Computed values

Q: What does r²SCAN give for LaScPd2 in P4/mmm, tetragonal?
A: The Pd 4d orbital occupancy per atom is 9.3 and the mean energy of the filled palladium 4d states measured from the Fermi level is -3.43 eV.

Q: What does r²SCAN give for CoAu4Zn5 in P4/mmm?
A: The Co 3d orbital occupancy per atom is 8.0, the mean energy of the filled cobalt 3d states measured from the Fermi level is -2.24 eV, the Au 5d orbital occupancy per atom is 9.8, the mean energy of the filled gold 5d states measured from the Fermi level is -5.17 eV, the Zn 3d orbital occupancy per atom is 10 and the mean energy of the filled zinc 3d states measured from the Fermi level is -7.82 eV.

Q: What does r²SCAN give for Zr2CuAs in P21/m, monoclinic?
A: The As 4p orbital occupancy per atom is 3.8 and the mean energy of the filled arsenic 4p states measured from the Fermi level is -4.12 eV.

Task: estimate the r2SCAN+rVV10 result for Pb2EuS3 in P-3m1, trigonal.
Answer: Pb 6s orbital occupancy per atom 1.9, mean energy of the filled lead 6s states measured from the Fermi level -8.51 eV, Pb 6p orbital occupancy per atom 1.5, Eu 5d orbital occupancy per atom 1.4, Eu 4f orbital occupancy per atom 6.9 and mean energy of the filled europium 4f states measured from the Fermi level -0.21 eV

Q: What does r2SCAN+rVV10 give for La4GaTeS2 in P2/m, monoclinic?
A: The Ga 4p orbital occupancy per atom is 2.2, the mean energy of the filled gallium 4p states measured from the Fermi level is -0.81 eV, the Te 5s orbital occupancy per atom is 1.5, the mean energy of the filled tellurium 5s states measured from the Fermi level is -11.89 eV, the Te 5p orbital occupancy per atom is 4.3 and the mean energy of the filled tellurium 5p states measured from the Fermi level is -3.61 eV.

Q: What does r2SCAN+rVV10 give for CsAgPb2Br6 in R3, rhombohedral?
A: The Cs 5p orbital occupancy per atom is 6.0, the DOS-weighted average of E − E_VBM over occupied Cs 5p states is -7.43 eV, the Ag 4d orbital occupancy per atom is 9.9, the DOS-weighted average of E − E_VBM over occupied Ag 4d states is -1.90 eV, the Pb 6s orbital occupancy per atom is 2.0 and the DOS-weighted average of E − E_VBM over occupied Pb 6s states is -6.81 eV.

Task: estimate the r2SCAN+rVV10 result for Rb4KTl3Cl8 in R-3m, rhombohedral.
Answer: Rb 4p orbital occupancy per atom 6.0, DOS-weighted average of E − E_VBM over occupied Rb 4p states -9.07 eV, K 3p orbital occupancy per atom 6.0, DOS-weighted average of E − E_VBM over occupied K 3p states -11.79 eV, Tl 6s orbital occupancy per atom 1.9 and DOS-weighted average of E − E_VBM over occupied Tl 6s states -2.87 eV

Task: estimate the r²SCAN result for Cu2MnSn3S8 in R-3m, rhombohedral.
Answer: Sn 5p orbital occupancy per atom 2.0, S 3p orbital occupancy per atom 4.7 and mean energy of the filled sulfur 3p states measured from the Fermi level -3.79 eV

Q: What does r²SCAN give for Cr2Pd9In in P4/mmm?
A: The In 5p orbital occupancy per atom is 1.9 and the mean energy of the filled indium 5p states measured from the Fermi level is -3.75 eV.

Task: estimate the r²SCAN result for YPt7Ge2 in I4/mmm, tetragonal.
Answer: Y 4d orbital occupancy per atom 2.2, mean energy of the filled yttrium 4d states measured from the Fermi level -3.40 eV, Pt 5d orbital occupancy per atom 9.0, mean energy of the filled platinum 5d states measured from the Fermi level -3.37 eV, Ge 4s orbital occupancy per atom 1.4 and mean energy of the filled germanium 4s states measured from the Fermi level -10.13 eV

Q: What does r²SCAN give for FeCo4 in C2/m, monoclinic?
A: The Fe 3d orbital occupancy per atom is 6.7, the mean energy of the filled iron 3d states measured from the Fermi level is -3.15 eV, the Co 3d orbital occupancy per atom is 7.7 and the mean energy of the filled cobalt 3d states measured from the Fermi level is -3.22 eV.

Q: What does r²SCAN give for MoAl5 in P321, trigonal?
A: The Mo 4d orbital occupancy per atom is 5.8, the mean energy of the filled molybdenum 4d states measured from the Fermi level is -2.33 eV, the Al 3p orbital occupancy per atom is 2.1 and the mean energy of the filled aluminum 3p states measured from the Fermi level is -4.50 eV.

Q: What does r²SCAN give for Sr2HfIrO6 in Fm-3m, cubic?
A: The Hf 5d orbital occupancy per atom is 1.9, the mean energy of the filled hafnium 5d states measured from the Fermi level is -4.99 eV, the Ir 5d orbital occupancy per atom is 6.7, the mean energy of the filled iridium 5d states measured from the Fermi level is -3.77 eV, the O 2p orbital occupancy per atom is 5.1 and the mean energy of the filled oxygen 2p states measured from the Fermi level is -4.22 eV.

Q: What does r2SCAN+rVV10 give for C7H8AgN3O4 in P-1, triclinic?
A: The N 2p orbital occupancy per atom is 3.4, the DOS-weighted average of E − E_VBM over occupied N 2p states is -6.52 eV, the H 1s orbital occupancy per atom is 0.5 and the DOS-weighted average of E − E_VBM over occupied H 1s states is -7.19 eV.

Q: What does r2SCAN+rVV10 give for SrBi3 in C2/m?
A: The Bi 6s orbital occupancy per atom is 1.9, the mean energy of the filled bismuth 6s states measured from the Fermi level is -10.81 eV, the Bi 6p orbital occupancy per atom is 3.5 and the mean energy of the filled bismuth 6p states measured from the Fermi level is -2.43 eV.

Q: What does r²SCAN give for La2MgPd3As4 in P-4m2?
A: The La 5d orbital occupancy per atom is 2.1, the mean energy of the filled lanthanum 5d states measured from the Fermi level is -3.06 eV, the La 4f orbital occupancy per atom is 0.2, the mean energy of the filled lanthanum 4f states measured from the Fermi level is -1.86 eV, the Pd 4d orbital occupancy per atom is 9.2 and the mean energy of the filled palladium 4d states measured from the Fermi level is -3.63 eV.

Task: estimate the r²SCAN result for Cs3SbF8 in P63mc, hexagonal.
Answer: Cs 5p orbital occupancy per atom 5.9, DOS-weighted average of E − E_VBM over occupied Cs 5p states -5.50 eV, Sb 5s orbital occupancy per atom 0.7, DOS-weighted average of E − E_VBM over occupied Sb 5s states -8.83 eV, Sb 5p orbital occupancy per atom 0.8 and DOS-weighted average of E − E_VBM over occupied Sb 5p states -5.50 eV

Q: What does r²SCAN give for Zr4AlC3 in P63/mmc, hexagonal?
A: The Zr 4d orbital occupancy per atom is 2.8, the Al 3p orbital occupancy per atom is 2.2, the mean energy of the filled aluminum 3p states measured from the Fermi level is -1.85 eV, the C 2p orbital occupancy per atom is 3.3 and the mean energy of the filled carbon 2p states measured from the Fermi level is -2.90 eV.

Q: What does r²SCAN give for NH6AsO4 in I-42d, tetragonal?
A: The N 2p orbital occupancy per atom is 4.2, the DOS-weighted average of E − E_VBM over occupied N 2p states is -6.23 eV, the H 1s orbital occupancy per atom is 0.4, the DOS-weighted average of E − E_VBM over occupied H 1s states is -6.28 eV, the As 4s orbital occupancy per atom is 0.5 and the DOS-weighted average of E − E_VBM over occupied As 4s states is -8.28 eV.

Q: What does r²SCAN give for KTeO2F in P21/c?
A: The O 2p orbital occupancy per atom is 5.0, the DOS-weighted average of E − E_VBM over occupied O 2p states is -1.97 eV, the F 2p orbital occupancy per atom is 5.7 and the DOS-weighted average of E − E_VBM over occupied F 2p states is -3.13 eV.

Task: estimate the r²SCAN result for Mn4Fe2Ga3 in P-3m1, trigonal.
Answer: Ga 4p orbital occupancy per atom 2.7 and mean energy of the filled gallium 4p states measured from the Fermi level -3.73 eV

Task: estimate the r2SCAN+U result for CuHg2NiF8 in P-1.
Answer: Cu 3d orbital occupancy per atom 9.1, DOS-weighted average of E − E_VBM over occupied Cu 3d states -3.10 eV, Hg 5d orbital occupancy per atom 9.9, DOS-weighted average of E − E_VBM over occupied Hg 5d states -3.89 eV, Ni 3d orbital occupancy per atom 8.1 and DOS-weighted average of E − E_VBM over occupied Ni 3d states -1.66 eV

Task: estimate the r²SCAN result for Fe3Sn2 in Pnma, orthorhombic.
Answer: Fe 3d orbital occupancy per atom 6.8, mean energy of the filled iron 3d states measured from the Fermi level -2.77 eV, Sn 5s orbital occupancy per atom 1.5, mean energy of the filled tin 5s states measured from the Fermi level -8.08 eV, Sn 5p orbital occupancy per atom 3.0 and mean energy of the filled tin 5p states measured from the Fermi level -3.67 eV

Task: estimate the r2SCAN+rVV10 result for C15H10N4O2 in P-1, triclinic.
Answer: N 2p orbital occupancy per atom 3.3 and DOS-weighted average of E − E_VBM over occupied N 2p states -4.86 eV

Q: What does r²SCAN give for Zr2Co2Ni in C2/c, monoclinic?
A: The Zr 4d orbital occupancy per atom is 3.1, the mean energy of the filled zirconium 4d states measured from the Fermi level is -2.40 eV, the Co 3d orbital occupancy per atom is 7.9, the mean energy of the filled cobalt 3d states measured from the Fermi level is -2.02 eV, the Ni 3d orbital occupancy per atom is 8.8 and the mean energy of the filled nickel 3d states measured from the Fermi level is -2.00 eV.

Q: What does r²SCAN give for La8RhSb2 in C2/m, monoclinic?
A: The La 5d orbital occupancy per atom is 2.2, the mean energy of the filled lanthanum 5d states measured from the Fermi level is -1.43 eV, the La 4f orbital occupancy per atom is 0.1, the mean energy of the filled lanthanum 4f states measured from the Fermi level is -1.36 eV, the Rh 4d orbital occupancy per atom is 8.3 and the mean energy of the filled rhodium 4d states measured from the Fermi level is -2.80 eV.

Task: estimate the r²SCAN result for MgCoAl5 in P4/mmm, tetragonal.
Answer: Co 3d orbital occupancy per atom 8.1, mean energy of the filled cobalt 3d states measured from the Fermi level -2.03 eV, Al 3p orbital occupancy per atom 2.3 and mean energy of the filled aluminum 3p states measured from the Fermi level -3.86 eV

Task: estimate the r2SCAN+rVV10 result for La8Ge3Te4S in R-3m, rhombohedral.
Answer: S 3p orbital occupancy per atom 4.6 and mean energy of the filled sulfur 3p states measured from the Fermi level -4.32 eV

Q: What does r2SCAN+rVV10 give for Rb4AgAuP2 in C2/m, monoclinic?
A: The Rb 4p orbital occupancy per atom is 6.0, the DOS-weighted average of E − E_VBM over occupied Rb 4p states is -12.22 eV, the Ag 4d orbital occupancy per atom is 9.8, the DOS-weighted average of E − E_VBM over occupied Ag 4d states is -4.28 eV, the Au 5d orbital occupancy per atom is 9.7 and the DOS-weighted average of E − E_VBM over occupied Au 5d states is -3.92 eV.

Task: estimate the r²SCAN result for LaNiSi3 in I4mm, tetragonal.
Answer: La 5d orbital occupancy per atom 2.4, mean energy of the filled lanthanum 5d states measured from the Fermi level -3.72 eV, La 4f orbital occupancy per atom 0.3, mean energy of the filled lanthanum 4f states measured from the Fermi level -2.01 eV, Ni 3d orbital occupancy per atom 8.9 and mean energy of the filled nickel 3d states measured from the Fermi level -2.79 eV

Task: estimate the r²SCAN result for SrLa2MgIr in P4/mmm.
Answer: La 5d orbital occupancy per atom 2.4, mean energy of the filled lanthanum 5d states measured from the Fermi level -1.85 eV, La 4f orbital occupancy per atom 0.2, mean energy of the filled lanthanum 4f states measured from the Fermi level -1.95 eV, Ir 5d orbital occupancy per atom 8.1 and mean energy of the filled iridium 5d states measured from the Fermi level -2.94 eV

Q: What does r²SCAN give for MgPdTeO6 in P-31c, trigonal?
A: The Pd 4d orbital occupancy per atom is 7.8, the DOS-weighted average of E − E_VBM over occupied Pd 4d states is -3.81 eV, the Te 5s orbital occupancy per atom is 0.7, the DOS-weighted average of E − E_VBM over occupied Te 5s states is -9.69 eV, the Te 5p orbital occupancy per atom is 1.2 and the DOS-weighted average of E − E_VBM over occupied Te 5p states is -5.77 eV.